Computed values

- ZnSCl2 in P1: r²SCAN magnetic moment 0.00 μ_B/atom
- Ca3Al4O9 in Cmm2: a calculation of effective masses (r²SCAN on HSE06's structure, without spin-orbit coupling) electron density-of-states effective mass 0.44 mₑ, hole density-of-states effective mass 14.55 mₑ, mean hole effective mass m_h* 13.51 mₑ, smallest splitting between the lowest and next conduction bands near the conduction band minimum 1.30 eV, minimum directional electron effective mass 0.43 mₑ, effective electron mass m_n* in the direction of largest mass 0.48 mₑ
- PbPtI6 in C2/c, H in an interstitial position (H_i): the study of a defect (r²SCAN+rVV10, against HSE06's band edges) defect formation energy E_f (E_F at midgap, most favorable chemical potentials) 1.31 eV, formation energy of H_i⁺ at the VBM 0.53 eV
- CsHf2Ti4GaSi9Te2 in Imm2: r²SCAN+rVV10 average volume per atom 17.9 Å³ per atom